When boron on the nitrogen site in cubic BN (charge 0, spin 1, about Cs symmetry, nucleus: N with 4 B at 1.56 to 1.57 Å, 2.53 Å from the atom with the most spin, mean of 2 alike) is calculated with HSE06 (remark: the ground state is unsure), the local p-channel spin population (PAW-sphere projection) is 0.035 electrons. When a Cl atom (bonded to Hf; accepting an H bond from O; one of 3 alike) of intact adsorbed HfCl4 on amorphous Ta$_{2}$O$_{5}$ with 4.7 OH groups/nm² (coverage 0.79 per nm²) is calculated with r²SCAN ΔSCF on r²SCAN+rVV10 geometries (remark: its lab check passed, but had no case like this; one small patch, and a learned potential made the glass; the surface is metastable, as it has a lower form), the Cl 2p3/2 binding energy (referenced to the vacuum level of the adsorbate-free surface, calibrated to one measured line) is 203.07 eV. When the reaction N2O* → NO* + N* on Mo(110) precovered with 10.7 CO per nm² (1.12 nm² cell) is calculated with harmonic transition-state theory on optB88-vdW//rev-vdW-DF2 (remark: the same calculation in rev-vdW-DF2 missed its lab check on clean surfaces' barriers; the barrier may be too high, as the path starts above the reactants' lowest state), the base-10 logarithm of the per-site reverse rate constant in s⁻¹ at 300 °C and unit coverages is -3.7. When the elementary reaction Ta(NH)I$_{3}$* + H* → Ta(NH)I$_{2}$* + HI* on ε-TaN(10$\bar{1}$1) with N termination is calculated with harmonic transition-state theory on r²SCAN+rVV10//rev-vdW-DF2 (remark: the same calculation in rev-vdW-DF2 missed its lab check on barriers; the barrier may be far too high, as the path may not begin at the reactant's lowest pose), the base-10 logarithm of the per-site reverse rate constant in s⁻¹ at 300 °C and unit coverages is -4.2. We ran rev-vdW-DF2 on RuCl4 adsorbed on Ru/Si-terminated CsCl-type RuSi(110) precovered with 7.2 CH3 per nm² (0.97 nm² cell) (remark: the surface itself rearranges; the layer rearranges into a higher form than its reference, and a lower one may exist) and found that its Bader net charge Q$_{ads}$ is -1.20 e, its Δφ on adsorption is 0.57 eV and its maximum harmonic vibrational wavenumber of the adsorbate is 334 cm⁻¹. When the aqueous cleavage of the Si-O bond of SiF3-OSi(OH)3 (a cluster model of SiO2) by HF (2 further explicit waters, etchant at 1 mol/L, associative path) is calculated with B3LYP-D4/C-PCM (remark: this method missed its lab check), the ΔG(lower → upper point) at T = 25 °C using the barrier-determining pair from ωB97M-V is 44.9 kJ/mol. When the etch step (*O)2TiF2 + HCl(g) → (*O)TiClF2 + *OH (HCl breaking the Ti-O back bond; once the site has reacted with 1 HF; Ti in place of the reacting Si atom; the site also has a dative bond to *OH) on α-cristobalite SiO$_{2}$(101) at a single-silanol coverage of 4.9 groups/nm² (1.63 nm² cell) is calculated with rev-vdW-DF2//r²SCAN+rVV10 (remark: r2SCAN+rVV10 missed its lab check on barriers), the backward barrier is 0.31 eV. We ran DD-PBE0 on HSE06 geometries on the vacancy–beryllium complex (V$_\text{N}$–Be$_\text{Ga}$) in GaN (charge +1, spin 1/2, about C3v symmetry, nucleus: Ga with 4 N at 1.93 to 1.98 Å, 3.08 Å from the atom with the most spin, mean of 6 alike) (remark: this charge is never the stable one; rough, as it's sensitive to the k-mesh; the isotropic part lacks core polarization) and found that its A$_{iso}$(⁶⁹Ga) is 26.0 MHz and its Ga-69 dipolar hyperfine constant A$_{dip}$ (A∥ = A$_{iso}$ + 2A_dip) is 1.46 MHz. We ran HSE06 ΔSCF on r²SCAN geometries on a Ga atom (neighbours O at 1.89, 1.95, 1.95, 1.99 and 2.02 Å; nearest metal Ga at 2.92 Å; 1.82 Å from the defect) at an O vacancy (charge +2; the missing O was bonded to 3 Ga; nearest metals Ga at 1.8 Å, Ga at 1.9 Å, Ga at 2.6 Å, Ga at 3.2 Å and Ga at 3.3 Å) in a-Ga-Zn-O (cation ratio Ga:Zn = 5:1) (remark: not checked against measurements; a learned potential made the glass; includes a lasting rearrangement of the glass; without the cell's charged background, about 0.2 eV higher per unit of positive charge) and found that its Ga 2p chemical shift in binding energy, referenced to the average of all Ga sites in the defect-free film is 0.40 eV. When a single Ga adatom on Si(111), with one F on each top Si atom is calculated with r²SCAN+rVV10 (remark: may depend on the cell and k-mesh; an idealized termination), the d(ad–F), shortest, most stable site is 2.36 Å, the height h at the preferred adsorption site, above the top atom of the clean surface is 1.27 Å and the Hirshfeld spin moment (absolute value) of the adsorbed atom at its global-minimum adsorption site is 0.00 μB. When an unsupported (100) nanosheet comprising 8 cationic layers of t-Hf$_{0.5}$Zr$_{0.5}$O$_{2}$ (P42/nmc) (indexed on a 3.6 × 3.6 × 5.2 Å cell, Hf and Zr in alternate planes, with 1 H2O taken up on each face per 37 Å² cell) is calculated with r²SCAN on r²SCAN+rVV10 geometries (remark: not checked against measurements; it may have no barrier to the lower form; sensitive to the arrangement of H; only metastable), the size of the vacuum-level shift from one face to the other is 0.00 eV. We ran optB88-vdW//rev-vdW-DF2 on the reaction cyclo[CCH2CH2CHCHCH2CHCH]* → cyclo[CCH2CH2CHCCH2CHCH]* + H* on Rh(100) (remark: the same calculation in rev-vdW-DF2 missed its lab check) and found that its energy barrier for the surface reaction from the adsorbed initial state is 0.34 eV. We ran PBEsol on HSE06 geometries on the vacancy–titanium complex (V$_\text{O}$–Ti$_\text{Mg}$) in MgO (charge +1, spin 1/2, about C2v symmetry, nucleus: O with 6 Mg at 2.09 to 2.11 Å, 4.67 Å from the atom with the most spin, mean of 2 alike) and found that its isotropic hyperfine interaction with the oxygen-17 nucleus is 1.90 MHz, its anisotropic ¹⁷O hyperfine coupling constant b (A∥ = a + 2b) is 0.13 MHz, its e²qQ/h for ¹⁷O is -0.28 MHz and its spin density integrated over the atom's Voronoi cell is -0.002 electrons. We ran r2SCAN on the Ni_Ru substitution at the CSL Σ7 (321)[$\bar{1}$11] symmetric tilt boundary in RuAl (CsCl structure) (substituting for Ru 1.4 Å from the boundary plane, one solute atom per 1.00 nm²) (remark: not checked against measurements) and found that its impurity segregation energy with respect to a substitutional lattice site in bulk RuAl (negative if bound) is 0.01 eV. When bond scission in MoO$_{2}$Cl$_{2}$* yielding MoO$_{2}$Cl* + Cl* on Si-terminated Mo$_{3}$Si(110) after adsorption of an additional 8.9 Si atoms nm⁻² (1.35 nm² cell) is calculated with harmonic transition-state theory on rev-vdW-DF2 (remark: this method missed its lab check on clean surfaces' barriers; an adsorbed state may be short-lived; no saddle, as the path falls straight to the products; may be too fast, as any rise to the separated fragments isn't counted), the decadic logarithm of the forward rate coefficient in s⁻¹ at 200 °C is 10.7, the decadic logarithm of the forward rate coefficient in s⁻¹ at 300 °C is 10.9 and the decadic logarithm of the forward rate coefficient in s⁻¹ at 400 °C is 11.1. We ran HSE06//r²SCAN+rVV10 on the removal of one surface atom as NH3(g) on AlN(0001) with 75% of the surface Al atoms terminated by NH$_{2}$ and 25% by NH$_{3}$, after adsorption of 4.0 HCl/nm² (1.00 nm² cell) (remark: not checked against measurements; an upper bound; the polar slab has an unscreened field) and found that its lowest removal energy found among the sites, with any ligands supplied by the surface is 0.33 eV. When an O atom (neighbours Ga at 1.81 Å (which has 4 O), Zn at 1.90 Å (4 O), Zn at 1.97 Å (4 O); 2.46 Å from the defect) at an O vacancy (charge 0; the missing O was bonded to 2 Ga and 2 Zn; nearest metals Ga at 1.5 Å, Zn at 1.6 Å, Zn at 2.3 Å, Ga at 2.7 Å and Ga at 3.5 Å) in amorphous In-Ga-Zn oxide (In:Ga:Zn = 1:3:6) (1 eV broadening, energy scale calibrated to ZnO's measured peak) is calculated with r²SCAN with a full core hole (remark: such values missed their lab check; a learned potential made the glass), the rising-edge energy at 0.25 Mb in the O K-edge absorption spectrum is 531.84 eV, the centre of gravity of the oxygen K-edge X-ray absorption spectrum over 528–548 eV is 538.59 eV, the O K-edge XAS peak position (1st of 4 peaks) is 532.8 eV, the E$_{peak}$ (O K-edge XAS, 2nd of 4 peaks) is 535.3 eV, the O K-edge absorption peak energy (3rd of 4 peaks) is 536.8 eV and the O K-edge NEXAFS peak position (4th of 4) is 543.1 eV. When the reaction Al(Me-amd)(CH3)2* → Al(CH3)2* + Me-amd* on Al-terminated Ni2Al3(10-11) (Me-amd: N,N'-dimethylacetamidinate) is calculated with rev-vdW-DF2, the d$_{TS}$(Al-N), breaking bond is 2.34 Å, the magnitude of the imaginary frequency at the transition state in the rigid-slab approximation is 31 cm⁻¹, the q$_{ads}$(TS), net Bader charge is -0.91 e and the zero-point energy correction to the forward activation energy is 0.01 eV. We ran transition-state theory on r²SCAN+rVV10 on the reaction O-Zr(C5H5)(NMe2)2* + H2O → O-Zr(C5H5)(NMe2)(OH)* + HNMe2 (co-reactant's ligand exchange; following O-H* + ZrCp(NMe2)3 → O-Zr(C5H5)(NMe2)2* + HNMe2; the grafted Zr is bonded to two O and one OH of the surface) on hydroxylated monoclinic HfO2(001), with 7.6 bridging OH per nm² (1.06 nm² cell) (remark: this method missed its lab check on barriers; a higher saddle may lie on the way; the barrier may be largely the molecule's release from another site) and found that its log10 of the barrier-crossing rate in s⁻¹ per vacant site from the gas phase at 200 °C and 1 Torr is 3.0, its log10 of the barrier-crossing rate in s⁻¹ per vacant site from the gas phase at 300 °C and 1 Torr is 2.9, its log10 of the barrier-crossing rate in s⁻¹ per vacant site from the gas phase at 400 °C and 1 Torr is 2.8, its base-10 log of the elementary-step rate constant, in s⁻¹, from the adsorbed initial state at 100 °C is 1.8, its base-10 log of the elementary-step rate constant, in s⁻¹, from the adsorbed initial state at 200 °C is 4.1 and its base-10 log of the elementary-step rate constant, in s⁻¹, from the adsorbed initial state at 300 °C is 5.7. When the band of the Ru-O stretch of O bonded to four Ru (one mode per cell) at the reacting site after the step RuCp2 → Ru(C5H5)* + C5H5* on Ru(0001), with a quarter layer of O in hcp hollows (2×2) (1.0 nm² cell) is calculated with rev-vdW-DF2 (remark: such values missed their lab check in r2SCAN+rVV10; another conformer than in r2SCAN+rVV10; the product may have lower forms), the harmonic vibrational frequency is 453 cm⁻¹. We ran HISS on gallium-site gold in β-Ga$_{2}$O$_{3}$ (space group #12) (on the Ga site with 6 O neighbours at a mean 2.00 Å, net spin 0 μB at charge 0 and 1 μB at charge -1) (remark: such barriers missed their lab check, and real ones can be far lower) and found that its classical thermal barrier for electron capture from the 1D configuration-coordinate model, starting charge state 0 is 0.00 eV and its Marcus electron-capture barrier, q = 0 is 0.00 eV. When the reaction O-In(NMe2)2* + H2O → O-In(NMe2)(OH)* + HNMe2 (co-reactant's ligand exchange; following O-H* + In(NMe2)3 → O-In(NMe2)2* + HNMe2; the grafted In is bonded to two O of the surface) on hydroxylated bixbyite In2O3(111), with 3.4 bridging OH per nm² (1.78 nm² cell) is calculated with HSE06-D3(BJ)//r²SCAN+rVV10 (remark: r2SCAN+rVV10 missed its lab check on barriers; a higher saddle may lie on the way; the barrier may be largely the molecule's release from another site), the transition-state energy relative to the adsorbed state is 0.78 eV, the saddle-point energy relative to the separated reactants is -0.44 eV, the reverse barrier height with respect to the products in their adsorbed state is 0.36 eV and the overall activation energy, largest rise from any state to a later one, with desorption included is 1.20 eV. We ran r2SCAN on an In atom (with a share of the trapped electrons; neighbours O at 2.05, 2.12 and 2.35 Å; nearest metal In at 2.77 Å; 2.67 Å from the defect) at interstitial H (charge -1; as a hydroxyl; nearest metals Zn at 2.4 Å, Zn at 2.5 Å, In at 2.7 Å, In at 2.8 Å and In at 3.0 Å) in a-In-Zn-O (cation ratio In:Zn = 2:1) (remark: a learned potential made the glass; metals trap two of the electrons, and in HSE06 such forms are almost never as stable as charge +1; includes a lasting rearrangement of the glass) and found that its gain ΔN$_{s}$ in sphere-integrated s-state occupation, referenced to the same atom in the defect-free system is 0.15. When C replacing O near the interface of an amorphous Al$_{2}$O$_{3}$ layer on amorphous InGaZn$_{4}$O$_{7}$ (6.6 Å into the amorphous InGaZn4O7 from interface 1) is calculated with HISS (remark: one site in one model; the glass itself may hold the carrier; a nearby site is lower; a lower state of another sort isn't counted; includes a wider rearrangement of the stack; an unsure charge correction; the same calculation in HSE06 missed its lab check), the Fermi level above the amorphous InGaZn$_{4}$O$_{7}$ VBM at which charge states +6 and +4 have equal formation energy is 2.47 eV. When the reaction Ir(CH2CHCHCH2)(Cp)* → Ir(cyclo[CCHCHCHCH])(CH2CHCHCH2)* + H* on Ir(111) precovered with 7.4 O per nm² (1.61 nm² cell) is calculated with harmonic transition-state theory on optB88-vdW//rev-vdW-DF2 (remark: the same calculation in rev-vdW-DF2 missed its lab check on clean surfaces' barriers; any barrier to entering the layer is left out; may be too fast, as any rise to the separated fragments isn't counted), the log10 of the reactive sticking probability at 300 °C, assuming no blocking by the layer is 0.0. We ran TASK on a V_N–H complex near the SiO$_{2}$/polar GaN interface (5.9 Å into the GaN from interface 2, the N face, (000-1), of GaN against SiO2) (remark: one site in one model; a metastable level in HSE06; the passivant doesn't stay bonded at the defect; the same calculation in HSE06 missed its lab check) and found that its trap energy E$_{T}$ − E$_{V}$ for the +2/+1 transition, with respect to the GaN valence band is 2.10 eV. We ran r²SCAN with half a core hole on an O atom (neighbours Ga at 1.84 Å (which has 4 O), Zn at 2.00 Å (4 O), In at 2.07 Å (6 O)) in amorphous In-Ga-Zn oxide (In:Ga:Zn = 1:2:1) (defect-free, quenched sample 6, 1 eV broadening, energy scale calibrated to ZnO's measured peak) (remark: such values missed their lab check; a learned potential made the glass) and found that its rising-edge energy at 0.25 Mb in the O K-edge absorption spectrum is 531.87 eV, its centre of gravity of the oxygen K-edge X-ray absorption spectrum over 528–548 eV is 538.85 eV, its O K-edge XAS peak position (1st of 5 peaks) is 534.3 eV, its E$_{peak}$ (O K-edge XAS, 2nd of 5 peaks) is 535.8 eV, its O K-edge absorption peak energy (3rd of 5 peaks) is 539.8 eV and its O K-edge NEXAFS peak position (4th of 5) is 542.0 eV. We ran LAK ΔSCF on r²SCAN geometries on the O atom (of those within 4 Å) whose 1s level changes most at an O vacancy (charge +2) in melt-quenched amorphous InGaZnO$_{4}$ (quench rate 270 K/ps) (remark: not checked against measurements; a learned potential made the glass; without the cell's charged background, about 0.2 eV higher per unit of positive charge; some sites aren't minima in HSE06; some sites include a lasting rearrangement of the glass) and found that its O 1s BE shift vs. the defect-free film's O mean (average of 34 sites) is 0.60 eV, its shift in O 1s core-electron binding energy (ΔCEBE) from the O average of the film without defects, minimum of 34 sites is -0.99 eV and its ΔBE(O 1s) relative to the O mean in the defect-free film (max of 34 sites) is 1.42 eV. We ran HSE06 on silicon-site bismuth in β-N$_{4}$Si$_{3}$ (charge -2, spin 1/2, about Cs symmetry, nucleus: N with 3 Si at 1.73 to 1.77 Å, 3.06 Å from the atom with the most spin, mean of 2 alike) and found that its ¹⁴N A-tensor eigenvalue of smallest magnitude is 5.04 MHz, its intermediate-magnitude principal value of the ¹⁴N hyperfine tensor is 5.06 MHz, its largest-magnitude principal value of the ¹⁴N hyperfine tensor is 8.67 MHz and its core-polarization correction to the ¹⁴N Fermi-contact hyperfine coupling is -1.03 MHz. We ran PBEsol on the (113) face of NTi (space group #225) (unreconstructed, vicinal to Ti-ended (111), second lowest-energy edge termination in PBEsol at midway chemical potentials, whose least coordinated atom is Ti with 3 neighbours, with 0.33 more N atoms per period than the crystal and its terraces would have) (remark: not checked against measurements) and found that its E$_{vac}$ − E$_{F}$ is 3.37 eV. In experiments on NTi (Fm-3m), the work function is 4.5 eV (approximate value). When the yttrium–fluorine complex (Y$_\text{Zr}$–F$_\text{O}$) in O$_{4}$SiZr (space group #141) (in its lowest form at each charge) is calculated with HSEsol (remark: not checked against measurements), the relaxation volume in charge state 0 is 7.8 Å^3, the slope of the defect formation energy versus biaxial strain in the (001) plane (tensile positive) for charge state 0 is -138 meV/%, the strain sensitivity of the defect formation energy under [100] uniaxial tensile stress, signed minimum over orientations (q = 0) is -80 meV/% and the strain sensitivity of the defect formation energy under [100] uniaxial tensile stress, signed maximum over orientations (q = 0) is -51 meV/%. When a Cl atom (bonded to Si) of intact adsorbed Si(nPr)Cl3 on clean (110) surface of tungsten (coverage 0.88 per nm²) is calculated with r²SCAN ΔSCF on r²SCAN+rVV10 geometries (remark: not checked against measurements; at best metastable, as a reacted form is lower; a charge-transfer final state, so the main line may lie higher), the core-level Cl 2p3/2 binding-energy shift (relative to Cl bonded to Si in gaseous Si(nPr)Cl3, after adding the adsorbate-free surface's work function) is -0.51 eV and the final-state (screening) part of the Cl 2p3/2 shift (relative to Cl bonded to Si in gaseous Si(nPr)Cl3, after adding the adsorbate-free surface's work function) is -1.78 eV.